Simulation summary

compound, space group, functional, formation energy [eV per atom]
PtRbCsC2, "P3m1, No. 156", r2SCAN+rVV10, -0.2
CuCoTi6, "I4/mmm, No. 139", HSE06, 0.0